| crystal | space group | case | theory | remark | calculated G0W0 band gap to which the spectrum is shifted [eV] |
|---|---|---|---|---|---|
| cubic Mn₂In₂O₇ | Fd-3m | gap: G0W0, wavelength: 589, thickness: 30 | G0W0 from r2SCAN | by VASP | 2.17 |